{"compound": "rock-salt Al₀.₇₅Sc₀.₂₅N doped with 8.33 at.% Gd (cation basis)", "system": "zero stress, one Al₃₂Sc₁₂Gd₄N₄₈ special quasirandom structure (SQS)", "method": "r2SCAN+rVV10", "average Bader charge of Al [e]": 2.52, "average Bader charge of Sc [e]": 1.89, "average Bader charge of Gd [e]": 1.86, "average Bader charge of N [e]": -2.31}
{"compound": "gaseous Ru(EtCp)(dmpd)", "system": "10 Pa in 100 Pa of N2, dmpd: 2,4-dimethylpentadienyl", "method": "unimolecular rate theory on PBE0-D3(BJ)", "remark": "the same calculation in ωB97M-V missed its lab check on main-group rates", "decadic logarithm of the maximum total rate coefficient for single-step unimolecular decomposition in s⁻¹ at 100 °C": -26.7, "decadic logarithm of the maximum total rate coefficient for single-step unimolecular decomposition in s⁻¹ at 200 °C": -16.9, "decadic logarithm of the maximum total rate coefficient for single-step unimolecular decomposition in s⁻¹ at 300 °C": -10.5, "decadic logarithm of the maximum total rate coefficient for single-step unimolecular decomposition in s⁻¹ at 400 °C": -6.1, "T at which k_uni,max = 0.01 s⁻¹ (upper bound, all one-step unimolecular decomposition channels) [°C]": 525}
{"compound": "CH₃Br(a) → CH₃(a) + Br(a) on the Si-terminated (112) face of the tetragonal polymorph of WSi₂", "method": "rev-vdW-DF2", "remark": "this method missed its lab check", "ETS − EIS, with the adsorbed reactant as initial state [eV]": 0.47, "transition-state energy relative to the gas-phase reactant [eV]": 0.04}
{"compound": "amorphous SiO₂ with a surface OH density of 4.1 nm⁻²", "system": "band of the torsion of OH bonded to Si (one mode per cell) at the reacting site before the step O-H* + SiMe2(NMe2)2 → O-SiMe(NMe2)2* + CH4, cell area 1.5 nm²", "method": "r2SCAN+rVV10", "remark": "such values missed their lab check in r2SCAN+rVV10; one small patch, and a learned potential made the glass; less sure, as it couples to atoms that were held", "harmonic wavenumber [cm-1]": 504, "harmonic frequency ω of the deuterated analog (D for H) [cm-1]": 365}
{"compound": "zincblende BP", "space_group": "F4̄3m", "system": "Mo at the B position, +1 charge state with 2 unpaired e⁻, excluding scattering by free carriers", "method": "PBEsol (partly with r2SCAN force constants) + T-matrix and Boltzmann transport", "remark": "the same calculation in r2SCAN missed its lab check on dopants that give free carriers; leaves out scattering by the defect's spin or reorientation; from a small supercell, whose images affect the defect strongly", "lattice contribution to the thermal conductivity at 300 K with 1 × 10¹⁷ defects per cm³ [W/mK]": 489, "lattice thermal conductivity at 300 K for a defect concentration of 1 × 10¹⁸ cm⁻³ [W/mK]": 455, "300 K lattice thermal conductivity at a defect density of 1E19 cm-3 [W/mK]": 319, "kph (300 K, defect conc. 1e20 cm⁻³) [W/mK]": 125}
{"compound": "amorphous indium gallium zinc oxide with an atomic ratio of In:Ga:Zn = 2:3:1", "system": "In atom (bonded to 6 O at 2.09 to 2.25 Å), no defects, quench #2", "method": "DFT (r2SCAN)", "remark": "such values missed their lab check, which had only other elements; a learned potential made the glass", "nuclear quadrupole interaction constant C_Q(¹¹⁵In) [MHz]": 202, "EFG tensor asymmetry": 0.84}
{"compound": "nickel substituted for silicon at the (011) twin boundary in MnP-structured NiSi", "system": "antisite coverage of 1 atom per 0.66 nm²", "method": "DFT (r2SCAN)", "remark": "not checked against measurements; a lower, rearranged form isn't counted", "ΔW_sep per antisite atom (Rice-Wang, negative for embrittlement), antisite atom in its lowest-energy site on either fracture surface [eV]": -0.05, "change in the work of separation per unit area for an antisite atom at its lowest-energy site on either of the two fracture surfaces [J/m^2]": -0.01, "fracture-surface segregation energy of an antisite atom in NiSi, from a bulk substitutional site to its most stable site on either fracture surface, negative if bound [eV]": 0.04}
{"compound": "reduced-density amorphous InGaZnO₄ (ρ = 5.24 g cm⁻³)", "system": "In atom (bonded to 5 O; 3.23 Å from the defect) at an O vacancy (charge +2; the missing O was bonded to 1 In, 1 Ga and 1 Zn; nearest metals Ga at 2.1 Å, In at 2.4 Å, Zn at 2.4 Å, Zn at 2.8 Å and In at 3.2 Å)", "method": "DFT (r2SCAN)", "remark": "such values missed their lab check, which had only other elements; a learned potential made the glass", "nuclear quadrupole interaction constant C_Q(¹¹⁵In) [MHz]": -201, "EFG tensor asymmetry": 0.19}
{"compound": "reaction TeOBr(g) + e⁻ → TeO⁺(g) + Br⁻(g) + e⁻", "method": "B2GP-PLYP-D3(BJ)//ωB97X-D3(BJ)", "remark": "not checked against measurements", "0 K thermochemical limit for the reaction [eV]": 7.84}
{"compound": "MgO", "space_group": "Fm-3m", "system": "Rh on Mg's site", "method": "DFT (r2SCAN)", "remark": "the spin is unsure", "number of singly occupied orbitals in the +3 charge state": 2, "number of singly occupied orbitals in the +2 charge state": 1, "number of singly occupied orbitals in the +1 charge state": 0.0, "number of singly occupied orbitals in the 0 charge state": 1, "number of singly occupied orbitals in the -1 charge state": 2, "on-site magnetic moment of Rh in the +3 charge state, integrated over the PAW sphere [μ_B]": 1.10}
{"compound": "Cl at the Σ13 (320)[001] symmetric tilt grain boundary in fcc Cu", "system": "substituting on the most open Cu site, one solute atom per 0.69 nm²", "method": "DFT (r2SCAN)", "remark": "this method missed its lab check", "dopant or impurity segregation energy, bulk Cu substitutional site as zero (negative if trapped) [eV]": -0.99}
{"compound": "the gas-phase dissociative ionization e⁻ + RuCp(CO) → Ru(CO) + Cp⁺ + 2 e⁻", "method": "CCSD(T)//ωB97X-D3(BJ)", "remark": "not checked against measurements; some of this molecule's thresholds have a large triples correction", "0 K thermochemical limit for the reaction [eV]": 12.22}
{"compound": "the reaction CH3C(CH)CHC(CH2)CH3* + O* → CH3C(CH)CHC(CH)CH3* + OH* on Ru(10-15)", "method": "harmonic transition-state theory on r2SCAN+rVV10//rev-vdW-DF2", "remark": "the same calculation in rev-vdW-DF2 missed its lab check on barriers", "log10(kf/s⁻¹) at 200 °C, per site at unit coverages": -3.3, "log10(kf/s⁻¹) at 300 °C, per site at unit coverages": -0.5, "log10(kf/s⁻¹) at 400 °C, per site at unit coverages": 1.5, "log10 of the reverse rate constant in s⁻¹ at 300 °C, per site at unit coverages": 0.3}
{"compound": "boron-doped wurtzite GaN (16.7% of cation sites)", "system": "0 GPa, Ga₄₀B₈N₄₈ quasirandom supercell, single configuration, one polar domain", "method": "r2SCAN+rVV10", "remark": "not checked against measurements; functionals disagree widely", "e33 [C/m2]": -0.02}
{"compound": "single gas-phase pair of neutral Li and Ca atoms", "system": "lowest-lying state found, measured from the free-atom dissociation limit", "method": "scalar-relativistic PBE0", "remark": "not checked against measurements", "E_int at R = 2.2 Å [eV]": 1.064, "E_int at R = 2.4 Å [eV]": 0.633, "E_int at R = 2.6 Å [eV]": 0.209, "E_int at R = 2.8 Å [eV]": -0.103, "E_int at R = 3 Å [eV]": -0.278}
{"compound": "α-GeSe", "space_group": "Pnma", "system": "W on Ge's site", "method": "r2SCAN+rVV10", "remark": "this charge state isn't settled", "shortest W–Se bond length, q = +1 [Å]": 2.54, "off-center distance of the W dopant, charge state +1 [Å]": 0.87, "shortest W–Se bond length, q = 0 [Å]": 2.52, "off-center distance of the W dopant, charge state 0 [Å]": 0.92, "shortest W–Ge bond length, q = -1 [Å]": 2.50, "off-center distance of the W dopant, charge state -1 [Å]": 0.94}